Computed values

Task: estimate the HSE06 on r2SCAN geometries result for an In atom (neighbours O at 2.05, 2.09, 2.13 and 2.14 Å; nearest metal Ga at 3.24 Å; 2.21 Å from the defect) at an O vacancy (charge +1; the missing O was bonded to 1 In and 2 Ga; nearest metals Ga at 1.9 Å, In at 2.2 Å, Ga at 2.6 Å, Zn at 3.2 Å and Zn at 3.3 Å) in underdense amorphous InGaZnO4 of density 4.75 g/cm³ (remark: a learned potential made the glass; this form is never the stable one in HSE06).
Answer: net s spin on the atom (in its PAW sphere) 0.037 electrons, net p spin on the atom (in its PAW sphere) 0.027 electrons and net d spin on the atom (in its PAW sphere) 0.009 electrons

Q: What does LAK on r2SCAN geometries give for an H atom (neighbours Zn at 1.65 Å (which has 3 O), Zn at 1.82 Å (4 O), In at 2.43 Å (5 O); nearest O at 2.50 and 2.65 Å) at an O vacancy holding one H (charge 0; as H on metal; the missing O was bonded to 1 In, 1 Ga and 1 Zn; nearest metals Zn at 1.8 Å, Ga at 1.8 Å, In at 2.5 Å, Ga at 3.1 Å and Zn at 3.2 Å) in amorphous phase of In-Ga-Zn-O with 1:3:2 cation stoichiometry (remark: a learned potential made the glass; this form is never the stable one in HSE06)?
A: The net s spin on the atom (in its PAW sphere) is 0.029 electrons.

Q: What does LAK on r2SCAN geometries give for an O atom (neighbours Ga at 1.91 Å (which has 3 O), Zn at 2.02 Å (4 O), Zn at 2.03 Å (4 O), Zn at 2.05 Å (4 O); 3.2 Å from the defect) at an O vacancy (charge +1; the missing O was bonded to 2 Ga and 1 Zn; nearest metals Ga at 1.6 Å, Zn at 1.8 Å, Ga at 2.1 Å, Zn at 3.4 Å and Zn at 3.4 Å) in Ga-Zn-O in the amorphous phase (Ga:Zn at. ratio 1:5) (remark: a learned potential made the glass; this form is never the stable one in HSE06)?
A: The net s spin on the atom (in its PAW sphere) is 0.005 electrons and the net p spin on the atom (in its PAW sphere) is 0.060 electrons.

Q: What does HSE06 on r2SCAN geometries give for an O atom (neighbours Zn at 1.93 Å (which has 4 O), Zn at 1.95 Å (4 O), Zn at 1.96 Å (3 O), In at 2.29 Å (6 O); 3.34 Å from the defect) at an O vacancy (charge +1; the missing O was bonded to 1 In and 2 Zn; nearest metals Zn at 1.7 Å, Zn at 1.9 Å, In at 2.4 Å, In at 3.4 Å and Zn at 3.6 Å) in In-Zn-O in the amorphous phase (In:Zn at. ratio 1:1) (remark: a learned potential made the glass; it may ionize in a larger cell; this form is never the stable one in HSE06)?
A: The net s spin on the atom (in its PAW sphere) is 0.004 electrons and the net p spin on the atom (in its PAW sphere) is 0.045 electrons.

Task: estimate the r2SCAN result for an In atom (neighbours O at 2.10, 2.13, 2.15, 2.21 and 2.38 Å; nearest metal Zn at 3.00 Å; 2.2 Å from the defect) at an O vacancy (charge +1; the missing O was bonded to 1 In and 2 Zn; nearest metals Zn at 1.7 Å, Zn at 2.2 Å, In at 2.2 Å, Zn at 2.8 Å and In at 3.2 Å) in amorphous phase of In-Ga-Zn-O with 1:1:2 cation stoichiometry (remark: a learned potential made the glass; it may ionize in a larger cell; this form is never the stable one in HSE06).
Answer: net s spin on the atom (in its PAW sphere) 0.023 electrons, net p spin on the atom (in its PAW sphere) 0.015 electrons and net d spin on the atom (in its PAW sphere) 0.006 electrons

Task: estimate the r2SCAN result for an H atom (neighbours Zn at 1.79 Å (which has 4 O), Zn at 1.90 Å (3 O), Zn at 2.21 Å (4 O); nearest O at 2.42 and 2.47 Å) with the most spin in its sphere at interstitial H (charge 0; as H on metal; nearest metals Zn at 1.8 Å, Zn at 1.9 Å, Zn at 2.2 Å, Zn at 2.6 Å and Zn at 2.8 Å) in Ga-Zn-O in the amorphous phase (Ga:Zn at. ratio 1:1) (remark: a learned potential made the glass; the structure isn't a minimum in HSE06; this form is never the stable one in HSE06).
Answer: net s spin on the atom (in its PAW sphere) 0.185 electrons

Task: estimate the LAK on r2SCAN geometries result for an In atom (neighbours O at 2.14, 2.18, 2.19, 2.20, 2.27 and 2.29 Å; nearest metal Ga at 3.02 Å; 3.91 Å from the defect) at an O vacancy (charge +1; the missing O was bonded to 2 In and 1 Ga; nearest metals In at 1.9 Å, Ga at 2.2 Å, In at 2.2 Å, Zn at 3.8 Å and In at 3.9 Å) in amorphous phase of In-Ga-Zn-O with 2:1:1 cation stoichiometry (remark: a learned potential made the glass; this form is never the stable one in HSE06).
Answer: net s spin on the atom (in its PAW sphere) -0.001 electrons, net p spin on the atom (in its PAW sphere) -0.001 electrons and net d spin on the atom (in its PAW sphere) 0.000 electrons

Task: estimate the r2SCAN result for a Ga atom (neighbours O at 1.84, 1.86, 1.86 and 1.90 Å; nearest metal Ga at 3.04 Å; 5.3 Å from the defect) at an O vacancy holding one H (charge 0; as H on metal; the missing O was bonded to 3 Ga; nearest metals Ga at 1.8 Å, Ga at 1.8 Å, Ga at 2.4 Å, Ga at 3.4 Å and Ga at 3.5 Å) in In-Ga-O in the amorphous phase (In:Ga at. ratio 1:5) (remark: a learned potential made the glass; this form is never the stable one in HSE06).
Answer: net s spin on the atom (in its PAW sphere) 0.005 electrons, net p spin on the atom (in its PAW sphere) 0.006 electrons and net d spin on the atom (in its PAW sphere) 0.001 electrons